Computed values

With DFT (PBEsol), we obtain for Cu2GaInO4 (space group P-3m1) (remark: doubtful) a reciprocal of the direction-averaged inverse hole effective mass of 2.916 m_e. Calculations on zirconium tetrachloride (ZrCl4) (space group P2/c) with GLLB-SC yield a calculated band-gap energy of 6.01 eV.